Simulation summary

crystal, system, method, remark, VRH bulk modulus [GPa], "Hill average of the shear modulus, μ_H [GPa]"
"polar orthorhombic (Pca2_1) Hf0.5Zr0.5O2, Gd on 12.5% of cation sites, Si on 6.25% of cation sites, compensating O vacancies on 3.12% of O sites", "stress-free, one quasi-random Hf13Zr13Gd4Si2O62 cell", LDA, not checked against measurements; a more distorted form of the stress-free polar phase is lower, 200, 86
polar orthorhombic (Pca21) HfO2 with Se on 3.12% of the anion sites, "stress-free, Hf32O62Se2 cell", HSE06, not checked against measurements, 205, 101
polar orthorhombic (Pca21) HfO2 with Sc on 6.25% of the cation sites and Mo on 3.12% of the cation sites, "stress-free, one quasi-random Hf29Sc2MoO64 cell", PBEsol, not checked against measurements, 207, 108
polar orthorhombic (Pca21) Hf0.5Zr0.5O2 with Al on 12.5% of the cation sites and Mo on 6.25% of the cation sites, "stress-free, one quasi-random Hf13Zr13Al4Mo2O64 cell", r²SCAN, "not checked against measurements; uncertain, as one strain is very soft", 125, 63